B3LYP-D4/C-PCM run on aqueous cleavage of the Ti-N bond of Ti(OOH)(OH)2-NHTi(OH)3 (a cluster model of titanium nitride in peroxide) by HCl, 3 additional explicit water molecules, 1 M preassociated etchant, incoming ligand binds to the metal first (remark: this method missed its lab check; the metal has fewer neighbors than in many solids, so may react far more easily than its film; the metal may hold too few waters; ωB97M-V's barriers on metals are below measured ones; forms with a further bridge, which can be much lower, were left out) finished: free energy rise between the two structures that determine the ωB97M-V barrier (25 °C) = 31.0 kJ mol⁻¹
B3LYP-D4/C-PCM run on cleavage of the Ge–Si bond by aqueous NH₂O⁻ in the GeH₂(SiH₃)-SiH₃ cluster model of SiGe, extra explicit H2O: 3, etchant: 1 mol/L, pathway: direct, no adduct (remark: this method missed its lab check; ωB97M-V's barriers for Ge and SiGe are far above those from measured etch rates) finished: free energy rise between the two structures that determine the ωB97M-V barrier (25 °C) = 137.9 kJ mol⁻¹
B3LYP-D4/C-PCM run on the aqueous cleavage of the Si-Ge bond of SiF3-GeH3 (a cluster model of SiGe) by HF, 3 further explicit waters, etchant at 1 mol/L, associative path (remark: this method missed its lab check; a lower path may exist; ωB97M-V's barriers for Ge and SiGe are far above those from measured etch rates) finished: free energy rise between the two structures that determine the ωB97M-V barrier (25 °C) = 113.6 kJ mol⁻¹
B3LYP-D4/C-PCM run on aqueous-phase reaction of OH⁻ with SiH₂(OH)-Si(OH)₃ (Si cluster model) that breaks the Si-Si bond, with 3 extra explicit water molecules and 1 M etchant, via an associative route (remark: this method missed its lab check) finished: free energy rise between the two structures that determine the ωB97M-V barrier (25 °C) = 74.6 kJ mol⁻¹
B3LYP-D4/C-PCM run on the aqueous cleavage of the Si-O bond of Si(OSiH3)2(CH3)-OSiH3 (a cluster model of a low-k organosilicate) by water (helped by H3PO4), 3 further explicit waters, etchant at 1 mol/L, associative path (remark: this method missed its lab check) finished: free energy rise between the two structures that determine the ωB97M-V barrier (25 °C) = 102.2 kJ mol⁻¹
B3LYP-D4/C-PCM run on aqueous oxidation of the Si-Si bond of SiH2-SiH2 in the ring SiH2(SiH2)4 (a cluster model of amorphous silicon) by HO2⁻, 3 additional explicit water molecules, 1 M etchant, stepwise oxidation (remark: this method missed its lab check) finished: free energy rise between the two structures that determine the ωB97M-V barrier (25 °C) = 55.5 kJ mol⁻¹
B3LYP-D4/C-PCM run on HF-mediated hydrolysis of the Si–Br bond on halogen-etched silicon in aqueous media (cluster model: Si(SiH₃)₃–Br), with 3 extra explicit water molecules and 1 M etchant, via an associative route (remark: this method missed its lab check; rough, as its top isn't a saddle) finished: free energy rise between the two structures that determine the ωB97M-V barrier (25 °C) = 37.6 kJ mol⁻¹
B3LYP-D4/C-PCM run on aqueous cleavage of the Si-O bond of Si(OH)F2-OSiH3 (a cluster model of SiO2) by water (helped by NH4⁺), with 3 extra explicit water molecules and 1 M etchant, via an associative route (remark: this method missed its lab check) finished: free energy rise between the two structures that determine the ωB97M-V barrier (25 °C) = 52.8 kJ mol⁻¹